First-principles data

HgGa₄P₄Se (Cm, no. 8) was studied in hybrid DFT (HSE06), where its calculated energy gap equals 2.00 eV.
Within hybrid DFT (HSE06), KCuS (Pnma, no. 62) is found to have a calculated energy gap of 3.07 eV.
YPt8P2 (C2/m) was studied in DFT (r2SCAN), where its calculated energy gap equals 0.00 eV.
ordered Mg₀.₅Hg₀.₅Te (I4̄2d, no. 122) was studied in an optimally tuned hybrid with spin-orbit coupling, where its calculated energy gap equals 1.59 eV.
Within r2SCAN+rVV10, Cu₂CdSiS₄ (Pmn2₁, no. 31) is found to have a calculated energy gap of 1.45 eV. Experimentally, it has a band gap of 2.45 eV (wurtz-stannite, 300 K, indirect).
Within hybrid DFT (HSE06), ordered ZnSe₀.₈₇₅S₀.₁₂₅ (F4̄3m, no. 216) is found to have a calculated energy gap of 2.39 eV.
Dy3BiO3 (C2/m) was studied in r2SCAN+rVV10 (remark: 4f levels left out), where its calculated energy gap equals 0.46 eV.
Within hybrid DFT (HSE06), kesterite CZTSe is found to have a calculated energy gap of 0.78 eV. Measurements on Cu2ZnSnSe4 (I-4) find a band gap of 1.0 eV (tetragonal).
barium uranate (BaUO₄) (Pbcm, no. 57) was studied in hybrid DFT (HSE06), where its calculated energy gap equals 4.04 eV.
Al₂CS (I4̄2d, no. 122) (start: r²SCAN) was studied in GW (G₀W₀@r2SCAN), where its calculated energy gap equals 2.97 eV.
KAlTe₂ (I4/mcm, no. 140) was studied in DD-r2SCANH with spin-orbit coupling, where its calculated energy gap equals 2.81 eV.
SrCaSi (Pnma, no. 62) was studied in G0W0 with spin-orbit coupling, where its calculated energy gap equals 1.00 eV.